First-principles data

We ran HSE on a regular Ge-Ge bond with added 2 H near the interface of nitrided GeO2 on Ge(001) (1.1 Å into the Ge from interface 2) (remark: one site in one model; the passivant doesn't stay bonded at the defect; its depth differs with its charge; not checked against measurements) and found that its binding energy (positive if bound) relative to 2 separate atoms of interstitial H 7.2 Å into the Ge (Fermi level at the VBM of Ge) is 2.23 eV.